Calculated properties

With LDA, we obtain for a neutral Cr vacancy (site 3 of 3) in Cr2Se3 [R-3] (30-atom cell) a density of states within about 0.4 eV of the Fermi level of 0.463 states/eV per atom, a spin polarisation near the Fermi level of -0.95 %, a net spin moment of the cell of 1.301 μB and a largest spin moment on one atom of 2.986 μB.
With r²SCAN+SOC, we obtain for tetragonal HgPt5P [P4/mmm] a density of states within about 0.4 eV of the Fermi level of 0.447 states/eV per atom.
With r2SCAN, we obtain for tetragonal CrSi2 [I4/mmm] a density of states within about 0.4 eV of the Fermi level of 0.099 states/eV per atom.
Calculations on orthorhombic In5CuNi6 [Pmm2] with rSCAN yield a density of states within about 0.4 eV of the Fermi level of 0.485 states/eV per atom.
Calculations on a neutral vacant C site (VC) in trigonal Ge3C [P3m1] (36-atom cell) with PBE yield a density of states within about 0.4 eV of the Fermi level of 0.207 states/eV per atom.
Calculations on Al-site Ge (GeAl) in fluorite-type CuAl2 (25% Ge) with PBEsol yield a density of states within about 0.4 eV of the Fermi level of 0.268 states/eV per atom.
Calculations on N-site C (CN) (next to 2 Hf, 2 Ti and 2 Zr) in orthorhombic TiZr2HfN4 [Cmmm] (6.25% C) with r2SCAN yield a density of states within about 0.4 eV of the Fermi level of 0.359 states/eV per atom.
Calculations on tetragonal NiTiSi2 [P4/mmm] with LDA yield a density of states within about 0.4 eV of the Fermi level of 0.494 states/eV per atom.
With PBE, we obtain for orthorhombic PtSi [Pnma] a density of states within about 0.4 eV of the Fermi level of 0.239 states/eV per atom.
With PBE, we obtain for tetragonal Pt [I4/mmm] (under -1% of biaxial strain in the (001) plane) (remark: doubtful) a density of states within about 0.4 eV of the Fermi level of 1.535 states/eV per atom.
With RPBE, we obtain for Ta2N [P-31m] a density of states within about 0.4 eV of the Fermi level of 0.360 states/eV per atom.
Calculations on Te-site I (I_Te) (site 3 of 4) in trigonal VNb3Se4Te4 [P3m1] (25% I) with LDA yield a density of states within about 0.4 eV of the Fermi level of 0.595 states/eV per atom, a spin polarisation near the Fermi level of -5.02 %, a net spin moment of the cell of 0.747 μB and a largest spin moment on one atom of 0.633 μB.
With r2SCAN, we obtain for orthorhombic WTi9Ge6 [Amm2] a density of states within about 0.4 eV of the Fermi level of 0.722 states/eV per atom.
With LDA, we obtain for Se substituting for Sb in InGaSbAs [P3m1] (25% Se) a density of states within about 0.4 eV of the Fermi level of 0.203 states/eV per atom.
With LDA, we obtain for a neutral Na vacancy in Na2H [P-3m1] (27-atom cell) a density of states within about 0.4 eV of the Fermi level of 0.172 states/eV per atom.
With LDA, we obtain for orthorhombic Mo18B11P [Amm2] a density of states within about 0.4 eV of the Fermi level of 0.567 states/eV per atom.
Calculations on a neutral W vacancy in NbWS3Te [P3m1] (under +0.8% of biaxial strain in the (0001) plane (on the ordered crystal's own axes), 24-atom cell) with rev-vdW-DF2 yield a density of states within about 0.4 eV of the Fermi level of 0.587 states/eV per atom.
With PBEsol, we obtain for rhombohedral Ge2Si3C3Sn2 [R3m] a density of states within about 0.4 eV of the Fermi level of 0.105 states/eV per atom.
With LDA, we obtain for HfTiGeSi3 [C2] a density of states within about 0.4 eV of the Fermi level of 0.359 states/eV per atom.
Calculations on hexagonal MoTaSe4 [P-6m2] with PBE yield a density of states within about 0.4 eV of the Fermi level of 0.365 states/eV per atom.
Calculations on monoclinic Pb3TaScGe [C2] with PBE yield a density of states within about 0.4 eV of the Fermi level of 0.554 states/eV per atom.
Calculations on monoclinic Nb4Hf2B3C2 [C2] with PBE yield a density of states within about 0.4 eV of the Fermi level of 0.366 states/eV per atom and an energy of mixing from Hf2Nb4C5 and Hf2Nb4B5 in the C2 structure of -6.837 meV/atom.
With PBE, we obtain for rhombohedral Sn5Ge3Si2 [R3m] a density of states within about 0.4 eV of the Fermi level of 0.124 states/eV per atom.
With PBE, we obtain for tetragonal Al5Cu4Fe [P4/mmm] a density of states within about 0.4 eV of the Fermi level of 0.315 states/eV per atom.
With PBE, we obtain for Ga substituting for In (site 2 of 2) in CuIn2Al3O8 [P1] (1 in 4) (remark: doubtful) a density of states within about 0.4 eV of the Fermi level of 0.037 states/eV per atom.
With PBE, we obtain for Ti-site Mo (MoTi) in hexagonal TiB2 (1 in 8) a density of states within about 0.4 eV of the Fermi level of 0.217 states/eV per atom.
Calculations on NiCuAl3 [P3m1] with PBEsol yield a density of states within about 0.4 eV of the Fermi level of 0.212 states/eV per atom.
With LDA, we obtain for Cu3Au-type Cu3Pt a density of states within about 0.4 eV of the Fermi level of 0.404 states/eV per atom.
Calculations on Al3Si [P63/mmc] with PBE+D3(BJ) yield a density of states within about 0.4 eV of the Fermi level of 0.435 states/eV per atom.
Calculations on trigonal Nb8C7N [P-3m1] with AM05 yield a density of states within about 0.4 eV of the Fermi level of 0.462 states/eV per atom.
With r²SCAN+D3(BJ), we obtain for tetragonal LaSbTe [P4/nmm] (remark: doubtful) a density of states within about 0.4 eV of the Fermi level of 0.174 states/eV per atom.
With r2SCAN, we obtain for Ta-site Nb (NbTa) in hexagonal TaTiSi2 [P-6m2] (1 in 9) a density of states within about 0.4 eV of the Fermi level of 0.459 states/eV per atom.